Computed values

crystal & system & functional & total net spin on oxygen atoms [electrons] & total net spin on strontium atoms [electrons] & total net spin on tantalum atoms [electrons] & total net spin on zirconium atoms [electrons] \\
\hline
baddeleyite (zirconia) & complex formed by a Ta dopant on a Zr site and a Sr dopant on a Zr site, defect charge -2, electron spin 1/2, point symmetry ~C1 & r²SCAN on HSE06 geometries & 0.25 & 0.00 & 0.57 & 0.18 \\